At the vdW-DF-cx level, ReNiZn₄Cd₂ (P4/mmm, no. 123) shows a calculated VBM–CBM gap of 0.00 eV.

According to PBE0, Cu2HgSnTe4 (I-42m) (-1.5% biaxial strain in the (100) plane) has a calculated VBM–CBM gap of 0.89 eV.

According to LDA, Heusler TiCu₂Al (+1.2% biaxial strain in the (111) plane) has a calculated VBM–CBM gap of 0.00 eV.

According to HSE06, SrAg₂S₂ (I4₁/amd, no. 141) has a calculated VBM–CBM gap of 3.10 eV.